DFT results

Formula, System, Theory, Remark, Shortest bond length O-Sn [Å], Longest bond length O-Sn [Å], Bond length O-Zn (to the adsorbate) [Å]
"hydroxylated rutile SnO2(110), with 4.7 terminal OH and 4.7 bridging OH per nm²", "surface O atom (bonded to 2 Sn, and to Zn of the adsorbate; 0.7 Å below the adsorbate-free surface's top heavy atom; one of 2 alike) beside the adsorbed product of the step O-H* + O-ZnEt* → (O)2Zn* + C2H6 (earlier: ZnEt2 binds at O-H and loses Et as C2H6), coverage 0.78 per nm²", r2SCAN+rVV10, the product may have lower forms, 2.04, 2.06, 2.15